## Ge–O bond-breaking reaction between HF and Ge(OH)$_{3}$-OH with participation of H$_{3}$O⁺ under aqueous conditions, 3 extra explicit H2O, [preassociated etchant] = 1 M, associative mechanism
LC-ωPBE-D3(BJ)/SMD//B3LYP-D4 results
remark: this method missed its lab check
Gibbs energy of activation at 25 °C taken as the largest increase from the reactants or any preceding minimum: 43.7 kJ mol⁻¹
log10 of the Eyring rate constant per bond (s⁻¹) at 25 °C and 1 M preassociated etchant: 5.1

## the aqueous cleavage of the Si-Ge bond of SiH-Ge at a corner of a ten-atom cage cut from silicon and capped with H, as on a (111) face, with Si elsewhere (a cluster model of SiGe) by OH⁻, 3 further explicit waters, etchant at 1 mol/L, an alternative to the lowest path found, associative path
LC-ωPBE-D3(BJ)/SMD//B3LYP-D4 results
remark: this method missed its lab check; rough, as a constrained structure stands in for a saddle; ωB97M-V's barriers for Ge and SiGe are far above those from measured etch rates
Gibbs energy of activation at 25 °C taken as the largest increase from the reactants or any preceding minimum: 69.2 kJ mol⁻¹

## Si–O scission in Si(OH)$_{2}$F-OH by HF(aq), with 3 extra explicit water molecules and 1 M etchant, via an associative route
PBE0-D3(BJ)/SMD//B3LYP-D4 results
remark: this method missed its lab check
Gibbs energy of activation at 25 °C taken as the largest increase from the reactants or any preceding minimum: 39.8 kJ mol⁻¹
log10 of the Eyring rate constant per bond (s⁻¹) at 25 °C and 1 M etchant: 5.8

## the aqueous cleavage of the Si-N bond of SiCl(OH)2-NHSiH3 (a cluster model of nitride with leftover Cl) by H3PO4, 3 further explicit waters, etchant at 1 mol/L, associative path
LC-ωPBE-D3(BJ)/SMD//B3LYP-D4 results
remark: this method missed its lab check; ωB97M-V's Si-N barriers are far below those from measured etch rates
Gibbs energy of activation at 25 °C taken as the largest increase from the reactants or any preceding minimum: 41.5 kJ mol⁻¹
log10 of the Eyring rate constant per bond (s⁻¹) at 25 °C and 1 M etchant: 5.5

## the aqueous cleavage of the In-O bond of In(OH)2(H2O)-OZn(OH)(H2O)2 (a cluster model of an oxide of In, Ga, Zn or Sn, such as IGZO or ITO) by water, 3 further explicit waters, in pure water, hydrolysis
ωB97M-V/SMD//B3LYP-D4 results
remark: this method missed its lab check; the metal has fewer neighbors than in many solids, so may react far more easily than its film; the metal may hold too few waters; ωB97M-V's barriers on metals are below measured ones; forms with a further bridge, which can be much lower, were left out
Gibbs energy of activation at 25 °C taken as the largest increase from the reactants or any preceding minimum: 41.4 kJ mol⁻¹
log10 of the pseudo-first-order Eyring rate constant per bond in s⁻¹ at 25 °C in pure water: 5.5

## Si-C cleavage by HF$_{2}$⁻(aq) in Si(OH)$_{3}$-C(SiH$_{3}$)$_{3}$ (cluster model for SiC or SiCO), with 3 extra explicit water molecules and 1 M etchant, via an associative route
r²SCAN-D4/SMD//B3LYP-D4 results
remark: this method missed its lab check
Gibbs energy of activation at 25 °C taken as the largest increase from the reactants or any preceding minimum: 73.6 kJ mol⁻¹
log10 of the Eyring rate constant per bond (s⁻¹) at 25 °C and 1 M etchant: -0.1

## Si-N bond-breaking step in wet etching of hydrogen-rich nitride or polysilazane by water alone (cluster model SiH$_{3}$-NHSiH$_{3}$), associative pathway in pure water, 3 extra explicit H2O
DLPNO-CCSD(T)/CBS//B3LYP-D4 plus ωB97M-V/SMD solvation results
remark: this method missed its lab check; ωB97M-V's Si-N barriers are far below those from measured etch rates
Gibbs energy of activation at 25 °C taken as the largest increase from the reactants or any preceding minimum: 110.4 kJ mol⁻¹
log10 of the pseudo-first-order Eyring rate constant per bond in s⁻¹ at 25 °C in pure water: -6.5

## Si–O bond cleavage in Si(OH)$_{3}$-OAs(OH)$_{2}$ (a cluster model of As-doped oxide) by HF$_{2}$⁻ in aqueous solution, with 3 extra explicit water molecules and 1 M etchant, via an associative route
ωB97M-V/C-PCM//B3LYP-D4 results
remark: this method missed its lab check
Gibbs energy of activation at 25 °C taken as the largest increase from the reactants or any preceding minimum: 45.9 kJ mol⁻¹
log10 of the Eyring rate constant per bond (s⁻¹) at 25 °C and 1 M etchant: 4.8

## aqueous reaction Si(NH$_{2}$)(OH)$_{2}$-N(SiH$_{3}$)$_{2}$ + OH⁻ (Si–N scission, SiN_x cluster model), with 3 extra explicit water molecules and 1 M etchant, via an associative route
LC-ωPBE-D3(BJ)/SMD//B3LYP-D4 results
remark: this method missed its lab check; ωB97M-V's Si-N barriers are far below those from measured etch rates
Gibbs energy of activation at 25 °C taken as the largest increase from the reactants or any preceding minimum: 54.4 kJ mol⁻¹
log10 of the Eyring rate constant per bond (s⁻¹) at 25 °C and 1 M etchant: 3.3

## the aqueous cleavage of the Hf-O bond of Hf(OH)3-OTi(OH)3 (a cluster model of doped or mixed HfO2) by H2O2 (keeping its O-O bond), 3 further explicit waters, etchant at 1 mol/L, an alternative to the lowest path found, a path on which the metal first binds the new group
ωB97M-V/SMD//B3LYP-D4 results
remark: this method missed its lab check; the metal has fewer neighbors than in many solids, so may react far more easily than its film; the metal may hold too few waters; ωB97M-V's barriers on metals are below measured ones; forms with a further bridge, which can be much lower, were left out
Gibbs energy of activation at 25 °C taken as the largest increase from the reactants or any preceding minimum: 77.3 kJ mol⁻¹

## the aqueous cleavage of the Si-O bond of Si(OH)2F-OSi(OH)3 (a cluster model of SiO2) by water, 3 further explicit waters, in pure water, associative path
DLPNO-CCSD(T)/CBS//B3LYP-D4 plus ωB97M-V/SMD solvation results
remark: this method missed its lab check
Gibbs energy of activation at 25 °C taken as the largest increase from the reactants or any preceding minimum: 61.8 kJ mol⁻¹
log10 of the pseudo-first-order Eyring rate constant per bond in s⁻¹ at 25 °C in pure water: 2.0

## aqueous cleavage of the Ge-Si bond of Ge(OSiH3)2(SiH3)-SiH3 (a cluster model of SiGe under its native oxide) by HF, 3 additional explicit H₂O, etchant at 1 mol L⁻¹, alternative pathway (direct, no adduct) rather than the lowest found
ωB97M-V/SMD//B3LYP-D4 results
remark: this method missed its lab check; ωB97M-V's barriers for Ge and SiGe are far above those from measured etch rates
Gibbs energy of activation at 25 °C taken as the largest increase from the reactants or any preceding minimum: 156.9 kJ mol⁻¹

## the aqueous oxidation of the Si-Si bond of SiH2(SiH3)-SiH3 (a cluster model of silicon) by H2O2 with HF, 3 further explicit waters, etchant at 1 mol/L, its parts already together, one-step oxidation
DLPNO-CCSD(T)/CBS//B3LYP-D4 plus ωB97M-V/SMD solvation results
remark: this method missed its lab check
Gibbs energy of activation at 25 °C taken as the largest increase from the reactants or any preceding minimum: 125.6 kJ mol⁻¹
log10 of the Eyring rate constant per bond (s⁻¹) at 25 °C and 1 M preassociated etchant: -9.2

## HF attack on SiH$_{3}$-Br with Si–Br cleavage in water, 3 additional explicit H₂O, etchant at 1 mol L⁻¹, alternative pathway (direct, no adduct) rather than the lowest found
DLPNO-CCSD(T)/CBS//B3LYP-D4 plus ωB97M-V/SMD solvation results
remark: this method missed its lab check
Gibbs energy of activation at 25 °C taken as the largest increase from the reactants or any preceding minimum: 34.8 kJ mol⁻¹

## In–N bond rupture by aqueous H$_{3}$PO$_{4}$ attack on the [In(OH)$_{3}$–NH$_{2}$]⁻ cluster used to model InN in alkali, 3 additional explicit H₂O, etchant at 1 mol L⁻¹, path starting with binding of the new group at the metal center
ωB97M-V/SMD//B3LYP-D4 results
remark: this method missed its lab check; the metal has fewer neighbors than in many solids, so may react far more easily than its film; the metal may hold too few waters; ωB97M-V's barriers on metals are below measured ones
Gibbs energy of activation at 25 °C taken as the largest increase from the reactants or any preceding minimum: 49.7 kJ mol⁻¹
log10 of the Eyring rate constant per bond (s⁻¹) at 25 °C and 1 M etchant: 4.1

## cleavage of the Y–O bond by H$_{3}$PO$_{4}$ in water for the Y(OH)$_{2}$(H$_{2}$O)-OY(OH)$_{2}$(H$_{2}$O) cluster model of Y$_{2}$O$_{3}$, +3 explicit H₂O, c(etchant) = 1 mol/L, metal first coordinates the entering group, alternative to the most favorable path found
PBE0-D3(BJ)/SMD//B3LYP-D4 results
remark: this method missed its lab check; rough, as a constrained structure stands in for a saddle; the metal has fewer neighbors than in many solids, so may react far more easily than its film; the metal may hold too few waters; ωB97M-V's barriers on metals are below measured ones; forms with a further bridge, which can be much lower, were left out
Gibbs energy of activation at 25 °C taken as the largest increase from the reactants or any preceding minimum: 48.4 kJ mol⁻¹

## aqueous cleavage of the Si-N bond of Si(SiH3)(NH2)2-NHSiH3 (a cluster model of silicon-rich nitride) by acid hydrolysis with H3O⁺, with 3 extra explicit water molecules and 1 M etchant, via an associative route
LC-ωPBE-D3(BJ)/SMD//B3LYP-D4 results
remark: this method missed its lab check; probably overstates the barrier, as another protonated group would leave first; ωB97M-V's Si-N barriers are far below those from measured etch rates
activation free energy at 25 °C (largest rise from the reactants or any earlier minimum, on or off the pathway): 62.9 kJ mol⁻¹
log10 of the Eyring rate constant per bond (s⁻¹) at 25 °C and 1 M etchant: 1.8

## cleavage of the Ga–Sb bond by H$_{3}$PO$_{4}$ in water for the Ga(OH)$_{2}$(H$_{2}$O)-SbH$_{2}$ cluster model of GaSb, 3 additional explicit H₂O, etchant at 1 mol L⁻¹, path starting with binding of the new group at the metal center
r²SCAN-D4/SMD//B3LYP-D4 results
remark: this method missed its lab check; the metal has fewer neighbors than in many solids, so may react far more easily than its film; the metal may hold too few waters; ωB97M-V's barriers on metals are below measured ones
Gibbs energy of activation at 25 °C taken as the largest increase from the reactants or any preceding minimum: 78.8 kJ mol⁻¹
log10 of the Eyring rate constant per bond (s⁻¹) at 25 °C and 1 M etchant: -1.0

## Si–O bond cleavage in Si(OSiH$_{3}$)(OH)$_{2}$-OSiH$_{3}$ (a cluster model of SiO$_{2}$) by NH$_{2}$O⁻ in aqueous solution, with 3 extra explicit water molecules and 1 M etchant, via an associative route
PBE0-D3(BJ)/SMD//B3LYP-D4 results
remark: this method missed its lab check
Gibbs energy of activation at 25 °C taken as the largest increase from the reactants or any preceding minimum: 66.2 kJ mol⁻¹
log10 of the Eyring rate constant per bond (s⁻¹) at 25 °C and 1 M etchant: 1.2

## silicon–hydrogen bond scission in Si(OH)F$_{2}$-H on reaction with HF$_{2}$⁻ under aqueous conditions, with 3 extra explicit water molecules and 1 M etchant, via an associative route
ωB97M-V/C-PCM//B3LYP-D4 results
remark: this method missed its lab check
activation free energy at 25 °C (largest rise from the reactants or any earlier minimum, on or off the pathway): 57.4 kJ mol⁻¹
log10 of the Eyring rate constant per bond (s⁻¹) at 25 °C and 1 M etchant: 2.7

## Ge–Si bond cleavage in Ge(GeH$_{3}$)(SiH$_{3}$)(OH)-SiH$_{3}$ (a cluster model of SiGe) by OH⁻ in aqueous solution, with 3 extra explicit water molecules and 1 M etchant, via an associative route
r²SCAN-D4/SMD//B3LYP-D4 results
remark: this method missed its lab check; ωB97M-V's barriers for Ge and SiGe are far above those from measured etch rates
Gibbs energy of activation at 25 °C taken as the largest increase from the reactants or any preceding minimum: 82.7 kJ mol⁻¹
log10 of the Eyring rate constant per bond (s⁻¹) at 25 °C and 1 M etchant: -1.7

## the aqueous oxidation of the Si-Si bond of Si(OH)-Si across the dimer of a nine-atom cage cut from Si(100) and capped with H (a cluster model of silicon) by H2O2, 3 further explicit waters, etchant at 1 mol/L, multistep oxidation
ωB97M-V/SMD//B3LYP-D4 results
remark: this method missed its lab check
Gibbs energy of activation at 25 °C taken as the largest increase from the reactants or any preceding minimum: 92.3 kJ mol⁻¹
log10 of the Eyring rate constant per bond (s⁻¹) at 25 °C and 1 M etchant: -3.4
log10 k$_{Eyring}$ (second order, per bond, k in L mol⁻¹ s⁻¹, dilute limit, 25 °C): -3.4

## silicon nitride wet-etch step in which water, aided by H$_{2}$SO$_{4}$, cleaves the Si-N bond of the model cluster Si(NH$_{2}$)$_{3}$-N(SiH$_{3}$)$_{2}$ in aqueous solution, 3 extra explicit H2O, [preassociated etchant] = 1 M, associative mechanism
LC-ωPBE-D3(BJ)/SMD//B3LYP-D4 results
remark: this method missed its lab check; probably overstates the barrier, as another protonated group would leave first; ωB97M-V's Si-N barriers are far below those from measured etch rates
activation free energy at 25 °C (largest rise from the reactants or any earlier minimum, on or off the pathway): 92.8 kJ mol⁻¹
log10 of the Eyring rate constant per bond (s⁻¹) at 25 °C and 1 M preassociated etchant: -3.5

## the aqueous cleavage of the Si-O bond of Si(OH)3-OSiH3 (a cluster model of SiO2) by HF, no further explicit waters, etchant at 1 mol/L, associative path
ωB97M-V/C-PCM//B3LYP-D4 results
remark: this method missed its lab check
Gibbs energy of activation at 25 °C taken as the largest increase from the reactants or any preceding minimum: 101.2 kJ mol⁻¹
log10 of the Eyring rate constant per bond (s⁻¹) at 25 °C and 1 M etchant: -4.9